{"formula": "cubic Ga₄Ni₄La₃", "sg": "I-43m", "case": "(411)-oriented surface", "xc": "r²SCAN", "surface energy [J/m2]": 1.30}
{"formula": "hexagonal Ga₃Ti₁₀Sb₃", "sg": "P-62m", "case": "(0001)-oriented surface", "xc": "r²SCAN", "surface energy [J/m2]": 1.54}
{"formula": "monoclinic Bi₃AcS₆", "sg": "P2₁/m", "case": "(10-1)-oriented surface", "xc": "r²SCAN+rVV10", "surface energy [J/m2]": 0.44}
{"formula": "cubic BeRh₂Ge", "sg": "Fm-3m", "xc": "r²SCAN+rVV10", "energy of formation [eV/atom]": -0.60}